Calculated properties

## NiTaB [Pmmn]
r2SCAN meta-GGA results
net magnetic moment μ: 0.00 Bohr magnetons per atom

## Mo2AlMnCoLi3O8 [C222]
r²SCAN+U results
net magnetic moment μ: 0.00 Bohr magnetons per atom

## Sn2GeO6 [Pbcn]
r²SCAN+rVV10 results
net magnetic moment μ: 0.00 Bohr magnetons per atom

## Zn3CoO4 [Pmc21]
r²SCAN+U results
net magnetic moment μ: 0.00 Bohr magnetons per atom

## Zr2SrO5 [Cmcm]
r2SCAN meta-GGA results
net magnetic moment μ: 0.00 Bohr magnetons per atom

## Mn5Ge3C [P63/mcm]
r2SCAN meta-GGA results
net magnetic moment μ: 1.48 Bohr magnetons per atom

## Fe10CoMg4O20 [C2/c]
r²SCAN+U results
net magnetic moment μ: 0.20 Bohr magnetons per atom

## Ti3AlN5 [P3m1]
r2SCAN meta-GGA results
net magnetic moment μ: 0.00 Bohr magnetons per atom

## WNaSi2 [P4/nmm]
r2SCAN meta-GGA results
net magnetic moment μ: 0.00 Bohr magnetons per atom

## LaCu3O6 [Cccm]
r2SCAN meta-GGA results
net magnetic moment μ: 0.00 Bohr magnetons per atom

## HgCuPCl [P21/c]
r²SCAN+rVV10 results
net magnetic moment μ: 0.00 Bohr magnetons per atom

## Sn3O2 [Cmme]
r²SCAN+rVV10 results
net magnetic moment μ: 0.00 Bohr magnetons per atom

## TiBiSiO5 [P-1]
r²SCAN+U+rVV10 results
net magnetic moment μ: 0.00 Bohr magnetons per atom

## RhPt3O5 [Pmm2]
r2SCAN meta-GGA results
net magnetic moment μ: 0.00 Bohr magnetons per atom

## Co2As2O7 (cobalt pyroarsenate) [P3]
r²SCAN+U results
net magnetic moment μ: 0.00 Bohr magnetons per atom

## Zr3PbO2 [Pc]
r²SCAN+rVV10 results
net magnetic moment μ: 0.03 Bohr magnetons per atom

## TiIn2OBr4 [P4mm]
r²SCAN+rVV10 results
net magnetic moment μ: 0.00 Bohr magnetons per atom

## RhFe3Ge4 [R3]
r2SCAN meta-GGA results
net magnetic moment μ: 0.00 Bohr magnetons per atom

## SnFeSe2O6 [P1]
r²SCAN+U+rVV10 results
net magnetic moment μ: 0.00 Bohr magnetons per atom

## Mo3Y2N6 [Pbcn]
r2SCAN meta-GGA results
net magnetic moment μ: 0.00 Bohr magnetons per atom

## MgSiF6 (magnesium silicofluoride) [Pn-3]
r2SCAN meta-GGA results
net magnetic moment μ: 0.00 Bohr magnetons per atom

## Ga2ZnSiS6 [Cc]
r²SCAN+rVV10 results
net magnetic moment μ: 0.00 Bohr magnetons per atom

## ScNiZn3Bi4 [R3m]
r²SCAN+rVV10 results
net magnetic moment μ: 0.00 Bohr magnetons per atom

## CaBa2Ge2 [Pnma]
r2SCAN meta-GGA results
net magnetic moment μ: 0.00 Bohr magnetons per atom